Zn at the Σ9 (221)[1-10] symmetric tilt grain boundary in fcc Cu, sitting substitutionally on Cu positions, solute excess counted as 1.3 solute atoms per nm² by r2SCAN → shortest zinc-copper distance 2.50 angstrom, Bader partial charge on the Zn solute 0.24 e, change in grain boundary normal expansion with respect to the clean boundary 0.01 angstrom
Zn substituting for Cu at the (101)[010] symmetric tilt grain boundary in θ-CuAl$_2$, solute coverage 1.08 atoms/nm² by r2SCAN (remark: a lower structure of the clean boundary exists; the solute's site lies off the boundary plane) → shortest zinc-copper distance 2.48 angstrom, shortest zinc-aluminum distance 2.53 angstrom, change in grain boundary normal expansion with respect to the clean boundary 0.02 angstrom